Within SCAN, C<sub>4</sub>Si<sub>2</sub>Ti<sub>5</sub>W (P3m1) is found to have a density of states within about 0.4 eV of the Fermi level of 0.291 states/eV per atom. TaB2F8 (C2/m) (on the lattice of VB2F8) was studied in HSE06+D3(BJ), where its density of states within about 0.4 eV of the Fermi level equals 0.218 states/eV per atom. Within vdW-DF2, COZr<sub>2</sub> (P4mm) is found to have a density of states within about 0.4 eV of the Fermi level of 0.356 states/eV per atom. Cr<sub>4</sub>GaPtS<sub>8</sub> (F-43m) was studied in HSE (remark: doubtful: the run may have ended in a false, metastable or unconverged electronic or spin state), where its density of states within about 0.4 eV of the Fermi level equals 0.212 states/eV per atom and its spin polarisation near the Fermi level equals -61.04 %. Within GGA-PBEsol, Ga<sub>2</sub>MgNi<sub>2</sub>Y (C2/m) is found to have a density of states within about 0.4 eV of the Fermi level of 0.610 states/eV per atom and a highest zone-centre vibration of the computed cell of 302.9 cm⁻¹. Within optB88-vdW, Pt<sub>2</sub>S<sub>3</sub>Se<sub>5</sub>Ti<sub>2</sub> (Pm) is found to have a density of states within about 0.4 eV of the Fermi level of 0.266 states/eV per atom. Co<sub>6</sub>GaSn<sub>4</sub>Zn (P6/mmm) was studied in AM05, where its density of states within about 0.4 eV of the Fermi level equals 1.112 states/eV per atom, its spin polarisation near the Fermi level equals -45.91 % and its largest spin moment on one atom equals 0.744 μB. NbIr (P4/mmm) was studied in rVV10, where its density of states within about 0.4 eV of the Fermi level equals 0.890 states/eV per atom. In<sub>4</sub>PdPt<sub>7</sub> (P-1) was studied in GGA-PBEsol, where its density of states within about 0.4 eV of the Fermi level equals 0.381 states/eV per atom, its shear modulus (Hill average) equals 59.17 GPa, its Young's modulus (Hill average) equals 161.2 GPa, its highest zone-centre vibration of the computed cell equals 191.0 cm⁻¹, its energy of mixing from Pd2In and Pt2In in the C2/m structure equals -9.501 meV/atom and its Poisson's ratio (Hill average) equals 0.363. Ba<sub>2</sub>Bi<sub>3</sub>PZn<sub>4</sub> (C222) was studied in GGA-PBEsol, where its density of states within about 0.4 eV of the Fermi level equals 0.303 states/eV per atom, its highest zone-centre vibration of the computed cell equals 208.3 cm⁻¹ and its energy of mixing from BaZn2Bi2 and BaZn2P2 in the I4/mmm structure equals 34.56 meV/atom. Au<sub>6</sub>Hg<sub>2</sub>Pt<sub>3</sub>Zn (Cmm2) (-2% (100) biaxial strain) was studied in GGA-PBEsol, where its density of states within about 0.4 eV of the Fermi level equals 0.309 states/eV per atom and its mean in-plane stress, positive in tension equals -2.138 GPa. Al<sub>5</sub>As<sub>3</sub>In<sub>2</sub>N<sub>4</sub> (Cm) was studied in HSE, where its density of states within about 0.4 eV of the Fermi level equals 0.042 states/eV per atom. Within r²SCAN, N<sub>2</sub>VW (P-62m) is found to have a density of states within about 0.4 eV of the Fermi level of 0.495 states/eV per atom, a shear modulus (Hill average) of 248.5 GPa, a Young's modulus (Hill average) of 612.8 GPa, a highest zone-centre vibration of the computed cell of 690.7 cm⁻¹, a Poisson's ratio (Hill average) of 0.233 and a longitudinal speed of sound in a polycrystal of 7.848 km/s. Within r²SCAN, C<sub>2</sub>Ti<sub>3</sub>V (R-3m) (at the lattice parameters of Ti<sub>3</sub>TaC<sub>2</sub>) is found to have a density of states within about 0.4 eV of the Fermi level of 0.710 states/eV per atom. Pb<sub>7</sub>Pd<sub>5</sub> (I4mm) (at the lattice parameters of Pd<sub>5</sub>Sn<sub>7</sub>) was studied in HSE03, where its density of states within about 0.4 eV of the Fermi level equals 0.365 states/eV per atom. Within WC, In<sub>2</sub>LaZn (C2/m) is found to have a density of states within about 0.4 eV of the Fermi level of 0.552 states/eV per atom. Within GGA-PBEsol, N<sub>6</sub>Ta<sub>4</sub>VZr (P-6) (at the lattice parameters of Ta<sub>4</sub>NbVN<sub>6</sub>) is found to have a density of states within about 0.4 eV of the Fermi level of 0.163 states/eV per atom. HfN<sub>3</sub>W<sub>2</sub> (R32) was studied in HSE03+SOC, where its density of states within about 0.4 eV of the Fermi level equals 0.306 states/eV per atom. Sr2CaIn3Bi6 (C2/m) (+1.5% shear strain between [001] and [010]) was studied in GGA-PBEsol, where its density of states within about 0.4 eV of the Fermi level equals 0.458 states/eV per atom, its energy relative to the unstrained cell equals 0.369 meV/atom and its shear stress equals 0.246 GPa. Within OFR2, CuPd<sub>3</sub> (P4/mmm) is found to have a density of states within about 0.4 eV of the Fermi level of 1.362 states/eV per atom. As<sub>3</sub>CuPb<sub>2</sub> (Cc) (-1.5% (010) biaxial strain) was studied in DFT-LDA, where its density of states within about 0.4 eV of the Fermi level equals 0.260 states/eV per atom, its energy relative to the unstrained cell equals 3.570 meV/atom and its mean in-plane stress, positive in tension equals -1.415 GPa. cubic Laves phase Ir<sub>2</sub>Nd was studied in LDA+U, where its density of states within about 0.4 eV of the Fermi level equals 1.345 states/eV per atom, its spin polarisation near the Fermi level equals 48.57 % and its largest spin moment on one atom equals 3.536 μB. L12 Ir<sub>3</sub>Ti (Pm-3m) was studied in rSCAN, where its density of states within about 0.4 eV of the Fermi level equals 0.681 states/eV per atom. ditantalum carbide (Fd-3m) was studied in optB88-vdW, where its density of states within about 0.4 eV of the Fermi level equals 0.669 states/eV per atom.